DFT-r2SCAN gives Y2CdS4 in I-4m2 a ΔHf of -1.9 eV/atom.

r2SCAN+U gives CuRh2O3 in P3m1 a total magnetic moment per atom of 0.0 Bohr magnetons per atom.

DFT-r2SCAN predicts that the (10-14) face of CrTa11N12 in P-62m has a surface energy per unit area of 2.5 J m-2.

DFT-r2SCAN predicts that LiMgCoMo3N6 in P-6c2 has an atomic volume of 9 Å³ per atom.

r2SCAN+rVV10 predicts that Au2Sn2BO5(BO3) in P21 has a ρ of 7.64 g/cm³, a signed distance to the hull of all other phases (positive above) of 149 meV atom⁻¹, an E_coh per atom of 5.20 eV/atom and a N(EF) of 0.03 per eV per atom.

DFT-r2SCAN gives VPdAu in C2/m a site magnetic moment (max.) of 1.89 μB, a spontaneous magnetization of 0.00 T, a magnitude of the spin polarization at the Fermi level of 0.00 % and an energy by which FM order is favored over the best competing order of -185.4 meV per magnetic atom.

DFT-r2SCAN gives Cr6PdGa4 in P4/mmm a total magnetic moment per atom of 0.0 Bohr magnetons per atom.

PBEsol+DMFT at 600 K, paramagnetic predicts that Cu3FeGaRh3O9 in P3m1 (double counting: following, bands: pbesol, kelvin: 600) has a DMFT gap in the paramagnetic phase of 1.5 eV, a largest PM-state long-lived site magnetic moment along one axis calculated with DMFT of 4.59 μB and a largest instantaneous local magnetic moment along one axis from DMFT of 4.63 μB.